Computed values

compound	symmetry	functional	net magnetic moment μ [μ_B/atom]
CoIr2W	I4/mmm, No. 139	GGA-PBEsol	0.3
LiO5PV	Aem2, No. 39	r²SCAN	0.1